Within HSE06 on r2SCAN geometries, a Ga atom (bonded to 4 O at 1.80 to 1.93 Å) in gallium zinc oxide (amorphous, 5 Ga per 1 Zn) (defect-free, melt-quenched sample 6) (remark: such values missed their lab check; a learned potential made the glass) is found to have a C_Q(⁷¹Ga) of -24.8 MHz.

Within HSE06, the (Mg_B–Mg_B) defect complex in cubic BN (most favourable atomic arrangement for each defect charge) (remark: the pair may not be bound; not checked against measurements) is found to have a (-/2-) double acceptor level above the valence band of 1.88 eV, a pressure coefficient of the energy separation from the VBM up to the (-1/-2) level of 4 meV/GPa and a pressure coefficient of EC − ε(-1/-2) of -1 meV/GPa.

Within ωB97X-D3(BJ), the transition state of the gas-phase oxidative addition MoCp2 + GeH4 → MoH(GeH3)Cp2 (along the triplet reaction path) is found to have an imag. freq. (abs. value) of 199 1/cm, a Hirshfeld group charge Q of the atoms originating from the first reactant of 0.13 e and an excess of spin-up over spin-down electrons on the first reactant's atoms of 1.86.

Within HSE06, Ge on Si's site next to O on C's site in 4H-SiC [P63mc] (in its lowest form at each charge) (remark: not checked against measurements) is found to have a V_rel (q = +2, EF = VBM) of 1.6 Å³, a relaxation volume (charge state +2, electron reservoir at the CBM) of 2.3 Å³, a change in formation energy per unit tensile biaxial strain in the (001) plane for charge state +2 with the Fermi level at the valence band maximum of -98 meV/% and a strain coefficient of the formation energy for uniaxial stress along [100], tension positive, charge state q = +2, EF = VBM of -39 meV/%.

Within r2SCAN, Si3Ge in the P-4m2 structure with 6.25% substitution of Ge by O (7.5×10²⁰ cm⁻³) (ordered alloy, periodic array of neutral dopants, at the undoped r2SCAN lattice, site symmetry mm2, no spin-orbit coupling) (remark: not checked against measurements; the valence band edge is ill-defined) is found to have a doping-induced shift of the lowest VBM-derived level of -0.194 eV, a spectral weight of the lowest VBM-derived level of 70 %, a shift caused by doping in the second lowest of the levels split from the top of the valence band of 0.622 eV and a spectral weight in the next-to-lowest level arising from valence band edge splitting of 20 %.

Within LDA, Ga-Y co-doped h-BN-like AlN (16.7% Ga, 16.7% Y of cation sites), constrained to be planar (zero pressure, one Al32Ga8Y8N48 SQS) (remark: not checked against measurements) is found to have a lattice constant a of 3.392 Å and a c-axis length of 4.370 Å.

Within PBEsol on rescaled r2SCAN geometries, He_i in HfN [Fm-3m, No. 225] (ground-state configuration, 4 N and 4 Hf around He, gaseous He as reservoir) (remark: not checked against measurements) is found to have a solution energy without ZPE correction of 4.29 eV and a heat of solution with the ZPE correction calculated in r2SCAN of 4.43 eV.

an Sb-for-Si substitution at a Si dangling bond with three N back-bonds near the interface of Si3N4 on polar Al0.25Ga0.75N surfaces (Al0.25Ga0.75N(000-1)/a-Si3N4, N face, interface 2, distance 5.1 Å into a-Si3N4) was studied in HSE06 (remark: one site in one model; its depth differs with its charge; not checked against measurements), where its passivation reaction energy (negative if exothermic) exchanging atoms with rhombohedral Sb and Si (Fermi level at mid-gap of Al0.25Ga0.75N) equals 1.53 eV.

Within HSE06, Zr_Al in wurtzite AlN [P63mc, No. 186] (charge -1, spin 1, about C3v symmetry, nucleus: Zr with 5 N at 2.14 to 2.66 Å, part of the defect and with the most spin) (remark: hardly checked against measurements for such a metal; much of the isotropic part may be the PAW potential's error; the isotropic part is numerically unsure by about 3 MHz; the orbital term is left out, and may be large; the isotropic part lacks core polarization) is found to have a zirconium-91 principal hyperfine coupling (smallest in magnitude) of 61.8 MHz, a ⁹¹Zr hyperfine interaction tensor eigenvalue of second-largest magnitude of 81.9 MHz and an A(⁹¹Zr) principal value (largest in magnitude) of 81.9 MHz.

The (Hf_Al–Ca_Al) defect complex in α-Al2O3 (charge -1, spin 1/2, about C3 symmetry, nucleus: O with 3 Al at 1.83 to 1.97 Å and 1 Hf at 2.06 Å, 2.06 Å from the atom with the most spin, mean of 3 alike) was studied in PBEsol on HSE06 geometries, where its isotropic ¹⁷O hyperfine constant A_iso equals 0.71 MHz, its anisotropic ¹⁷O hyperfine coupling constant b (A∥ = a + 2b) equals -2.72 MHz, its eQV_zz/h at the ¹⁷O nucleus equals 2.48 MHz and its spin density integrated over the atom's Voronoi cell equals 0.040 electrons.

Ru_Al in Al7BN8 [Cm, No. 8] (chemically ordered alloy, 4b site, 4 N neighbors, mean bond length 1.90 Å) was studied in DD-RSH-CAM, where its 300 K emission peak width (FWHM) for capture of a CBM electron by the +1 charge state equals 0.70 eV.

The etch step (*Ge)2Ge(OH)2 + H2O(g) → (*Ge)Ge(OH)3 + *GeH (H2O breaking the Ge-Ge back bond; once the site has reacted with 1 H2O) on Ge(100)-(2×1), with one H on each dimer atom (1.28 nm² cell) was studied in HSE06-D3(BJ)//r2SCAN+rVV10 with a ωB97M-V cluster correction (remark: not checked against measurements), where its pre-reaction adsorption energy (negative = favorable) equals -0.46 eV and its reaction energy from separated reactants to product equals 0.16 eV.